Task: estimate the r²SCAN+rVV10 result for a platinum(100)/lanthanum indate (100) junction (remark: this method failed a lab check: work of separation).
Answer: work of separation 1.96 J/m^2